{"compound": "Nb₄RhPt₃", "space_group": "P4/mmm", "method": "PET-OMAD-S (machine-learned potential)", "energy of formation [eV per atom]": -0.6}
{"compound": "V₃Te₂", "space_group": "I4/mmm", "system": "point defect S_{Te}, 1 in every 10 substituted", "method": "r²SCAN+D3(BJ)", "lattice constant a [Å]": 3.245, "lattice constant c [Å]": 17.70, "mean distance from the doped site to its 5 nearest neighbours [Å]": 2.424, "change in volume per atom [%]": -1.566}
{"compound": "Ti₃NbSi₂", "space_group": "Fmm2", "method": "r2SCAN", "density of states within about 0.4 eV of the Fermi level [states/eV per atom]": 0.552, "energy of mixing from Ti2Si and Nb2Si in the I4/mcm structure [meV/atom]": -22.48}
{"compound": "RbBrF6", "space_group": "R-3m", "method": "PBEsol", "volume [Å³ per atom]": 17}
{"compound": "HfMoSb₄", "space_group": "Cm", "system": "point defect V_{Sb}⁰ (next to 1 Hf, 2 Mo and 3 Sb), supercell size: 48 atoms", "method": "optB88-vdW", "calculated gap between filled and empty levels [eV]": 0.000}
{"compound": "TaV₂N", "space_group": "C2/m", "method": "PBEsol", "shortest distance between two atoms [Å]": 1.937}
{"compound": "BaMgPtGe₂", "space_group": "I-4m2", "system": "(100) surface, 6.6 Å slab", "method": "SevenNet-0 (machine-learned potential)", "surface energy [J/m²]": 0.6}
{"compound": "TaNi", "space_group": "P4/mmm", "system": "point defect Cᵢ⁰, supercell size: 32 atoms", "method": "r2SCAN", "largest shift of a host atom [Å]": 0.419}